RPBE//rev-vdW-DF2 predicts that CH3NC(CH3)NC* → CH2NC(CH3)NC* + H* on Co(0001) has an activation barrier from the adsorbed reactant of 0.99 eV.
ωB97X-D3(BJ) predicts that In(CH3)3 + SiF4 → In(CH3)2F + SiF3CH3 (gas-phase ligand exchange) has a In-F distance (new bond in the first product) of 1.98 Å, a In-F Mayer bond order (new bond in the first product) of 0.78, a Hirshfeld charge on the In in the first product of 0.68 e, a Si-C distance (new bond in the second product) of 1.83 Å, a Si-C Mayer bond order (new bond in the second product) of 1.18 and a Hirshfeld charge on the Si in the second product of 0.59 e.
DFT-r2SCAN predicts that an In atom (bonded to 5 O; 2.96 Å from the defect) at interstitial H (charge -1; as a hydroxyl; nearest metals Zn at 2.4 Å, In at 2.5 Å, Zn at 2.8 Å, Zn at 2.8 Å and Zn at 2.9 Å) in amorphous In-Zn oxide (In:Zn = 2:1) (remark: such values missed their lab check, which had only other elements; a learned potential made the glass; it may ionize in a larger cell; metals trap two of the electrons, and in HSE06 such forms are almost never as stable as charge +1; includes a lasting rearrangement of the glass) has a quadrupole coupling C_Q of ¹¹⁵In of -128 MHz and a field-gradient asymmetry η of 0.51.
DFT-r2SCAN gives polar orthorhombic (Pca21) HfO2 with Mg on 6.25% of the cation sites and compensating vacancies on 3.12% of the O sites ((111) film at +2% biaxial strain, one quasi-random Hf30Mg2O62 cell, uniform polarization reversal through the tetragonal structure) (remark: not checked against measurements; the tetragonal structure is distorted) a switching barrier of 34.8 meV per formula unit, an energy of the reversed state relative to the start, with the dopants left in place of -4.9 meV per formula unit and a spontaneous polarization (half the charge switched along c) of 40.8 μC/cm².
LAK on r2SCAN geometries predicts that an O atom (bonded to 2 In and 1 Zn; 2.42 Å from the defect) at an O vacancy holding one H (charge +1; as H on metal; the missing O was bonded to 1 Ga and 3 Zn; nearest metals Ga at 1.8 Å, Zn at 2.1 Å, Zn at 2.4 Å, Zn at 2.5 Å and In at 3.2 Å) in amorphous In-Ga-Zn-O (In:Ga:Zn = 3:2:1) (remark: such values missed their lab check; a learned potential made the glass) has a quadrupole coupling C_Q of ¹⁷O of 4.31 MHz.
binary-encounter-Bethe (BEB) theory on G0W0 levels//ωB97X-D3(BJ) predicts that gaseous SiCl2I2 (name: dichlorodiiodosilane) (remark: not checked against measurements) has a total electron-impact ionization cross section at 70 eV of 20.0 Å², a total electron-impact ionization cross section at 100 eV of 18.5 Å², a total electron-impact ionization cross section at 200 eV of 13.7 Å², a total electron-impact ionization cross section at 500 eV of 7.57 Å² and a total electron-impact ionization cross section at 1000 eV of 4.47 Å².
rev-vdW-DF2 gives adsorbed CCHCHCHC on Ir(100) (remark: this method missed its lab check) a formation energy (against CH4(g) and H2(g)) of 4.29 eV.
r2SCAN+rVV10 predicts that the band of the rock of CH3 bonded to Si (mixed with the rock of CH3 bonded to Mo and Si; the lower in wavenumber of 2 such; one mode per cell) at the reacting site after the step SiHMe3 → SiMe3* + H* on clean Mo(110) surface (cell area 1.1 nm²) (remark: the product may have lower forms) has a share of the named motion in the band of 63 %.